Calculated properties

hexagonal Sb2Te [P-3m1] was studied in r2SCAN+D4, where its bulk modulus B equals 33 GPa.

NaCaTi<sub>2</sub>W<sub>2</sub>Co<sub>4</sub>GeAs<sub>5</sub> [Pm, #6] was studied in r²SCAN, where its bulk modulus B equals 107 GPa.

V<sub>5</sub>Ge<sub>3</sub> [I4/mcm, #140] was studied in r²SCAN, where its bulk modulus B equals 143 GPa.

Within r²SCAN, RbNaMgSb [P4/nmm] is found to have a bulk modulus B of 16 GPa.

Li3MgUO4N [Cm] was studied in r²SCAN, where its bulk modulus B equals 107 GPa.

scheelite-type RbTcO<sub>4</sub> [I4<sub>1</sub>/a, #88] was studied in r²SCAN, where its bulk modulus B equals 22 GPa.

RbLaSiO<sub>4</sub> [P2<sub>1</sub>2<sub>1</sub>2<sub>1</sub>, #19] was studied in r²SCAN, where its bulk modulus B equals 93 GPa.

Tm2Mo2O7 [I41/a] was studied in r2SCAN+U, where its bulk modulus B equals 203 GPa.

Li<sub>6</sub>CuV<sub>2</sub>O<sub>6</sub>F<sub>3</sub> [P-1, #2] was studied in r2SCAN+U, where its bulk modulus B equals 106 GPa.

Within r²SCAN, NiGaGe [F-43m, #216] is found to have a bulk modulus B of 121 GPa.

Within r²SCAN, TlSr<sub>2</sub>LaHf<sub>2</sub>Zr<sub>2</sub>O<sub>12</sub> [P1, #1] is found to have a bulk modulus B of 167 GPa.

Within r2SCAN+U, Nb<sub>5</sub>V<sub>4</sub>O<sub>12</sub> [Pmn2<sub>1</sub>, #31] is found to have a bulk modulus B of 173 GPa.

Within r2SCAN+rVV10, Cs<sub>4</sub>ZnBeSn<sub>2</sub>Te<sub>8</sub> [P4<sub>2</sub>/nnm, #134] is found to have a bulk modulus B of 20 GPa.

Within r²SCAN, TlMgGa4O8 [F-43m] is found to have a bulk modulus B of 170 GPa.

MgVSiO<sub>4</sub> [P4<sub>1</sub>22, #91] was studied in r2SCAN+U, where its bulk modulus B equals 196 GPa.

Al3Ge2Sb3 [R3m] was studied in r²SCAN, where its bulk modulus B equals 57 GPa.

Within r²SCAN, ScNb<sub>4</sub>C<sub>4</sub>N [P4/nmm, #129] is found to have a bulk modulus B of 288 GPa.

GaAlTe<sub>5</sub> [I-4, #82] was studied in r2SCAN+rVV10, where its bulk modulus B equals 24 GPa.

TiTaO<sub>4</sub> [Cmmm, #65] was studied in r²SCAN, where its bulk modulus B equals 214 GPa.

K<sub>5</sub>Cu<sub>3</sub>O<sub>4</sub> [P2<sub>1</sub>, #4] was studied in r2SCAN+U, where its bulk modulus B equals 26 GPa.

Se<sub>2</sub>S [P2<sub>1</sub>/c, #14] was studied in r²SCAN, where its bulk modulus B equals 12 GPa.

Within LDA, GeRuO<sub>4</sub> [Cmmm, #65] is found to have a bulk modulus B of 264 GPa.

W<sub>4</sub>Fe<sub>5</sub>B<sub>6</sub> [P4/mbm, #127] was studied in r²SCAN, where its bulk modulus B equals 280 GPa.

Within r2SCAN+U, MgNiO<sub>2</sub> [Fd-3m, #227] is found to have a bulk modulus B of 189 GPa.